First-principles data

Q: What does DFT (r2SCAN) give for ScGa$_5$Al [P4/mmm, no. 123]?
A: The ⟨q$_{Bader}$⟩(Sc) is 1.46 e, the ⟨q$_{Bader}$⟩(Ga) is -0.59 e and the ⟨q$_{Bader}$⟩(Al) is 1.47 e.

Q: What does DFT (r2SCAN) give for Mg$_2$Ru$_5$GaB$_2$ [Pmc2$_1$, no. 26]?
A: The ⟨q$_{Bader}$⟩(Mg) is 1.62 e, the ⟨q$_{Bader}$⟩(Ru) is -0.59 e, the ⟨q$_{Bader}$⟩(Ga) is 0.24 e and the ⟨q$_{Bader}$⟩(B) is -0.27 e.

Task: estimate the DFT (r2SCAN) result for inverse perovskite Sm$_3$InN.
Answer: ⟨q$_{Bader}$⟩(Sm) 1.33 e, ⟨q$_{Bader}$⟩(In) -2.04 e and ⟨q$_{Bader}$⟩(N) -1.94 e

Q: What does DFT (r2SCAN) give for Y6SnSe3S2 [C2/m]?
A: The ⟨q$_{Bader}$⟩(Y) is 1.71 e, the ⟨q$_{Bader}$⟩(Sn) is -1.98 e, the ⟨q$_{Bader}$⟩(Se) is -1.56 e and the ⟨q$_{Bader}$⟩(S) is -1.78 e.

Q: What does DFT (r2SCAN) give for Sc$_2$Ir$_{12}$Si$_7$ [P$\bar{6}$, no. 174]?
A: The ⟨q$_{Bader}$⟩(Sc) is 1.74 e, the ⟨q$_{Bader}$⟩(Ir) is -1.19 e and the ⟨q$_{Bader}$⟩(Si) is 1.55 e.

Q: What does DFT (r2SCAN) give for Y6Fe2Sn [Immm]?
A: The ⟨q$_{Bader}$⟩(Y) is 1.07 e, the ⟨q$_{Bader}$⟩(Fe) is -2.02 e and the ⟨q$_{Bader}$⟩(Sn) is -2.39 e.

Q: What does r2SCAN+rVV10 give for C$_2$H$_2$Cu$_3$I$_2$N$_3$ [P2/c, no. 13]?
A: The ⟨q$_{Bader}$⟩(Cu) is 0.47 e, the ⟨q$_{Bader}$⟩(C) is 1.06 e, the ⟨q$_{Bader}$⟩(N) is -1.00 e, the ⟨q$_{Bader}$⟩(H) is 0.14 e and the ⟨q$_{Bader}$⟩(I) is -0.40 e.

Task: estimate the DFT (r2SCAN) result for BaCaSn2 [Cmcm].
Answer: ⟨q$_{Bader}$⟩(Ba) 1.15 e, ⟨q$_{Bader}$⟩(Ca) 1.35 e and ⟨q$_{Bader}$⟩(Sn) -1.25 e

Q: What does DFT (r2SCAN) give for Sr2CaGeO [P4/mmm]?
A: The ⟨q$_{Bader}$⟩(Sr) is 1.34 e, the ⟨q$_{Bader}$⟩(Ca) is 1.37 e, the ⟨q$_{Bader}$⟩(Ge) is -2.49 e and the ⟨q$_{Bader}$⟩(O) is -1.56 e.

Q: What does DFT (r2SCAN) give for CaAu$_5$ [F$\bar{4}$3m, no. 216]?
A: The ⟨q$_{Bader}$⟩(Ca) is 1.50 e and the ⟨q$_{Bader}$⟩(Au) is -0.30 e.

Q: What does r2SCAN+rVV10 give for Nb3Br7Cl [P3m1]?
A: The ⟨q$_{Bader}$⟩(Nb) is 1.47 e, the ⟨q$_{Bader}$⟩(Br) is -0.54 e and the ⟨q$_{Bader}$⟩(Cl) is -0.61 e.

Task: estimate the DFT (r2SCAN) result for Y$_2$Co$_3$Ge$_5$ [Ibam, no. 72].
Answer: ⟨q$_{Bader}$⟩(Y) 1.70 e, ⟨q$_{Bader}$⟩(Co) -0.42 e and ⟨q$_{Bader}$⟩(Ge) -0.43 e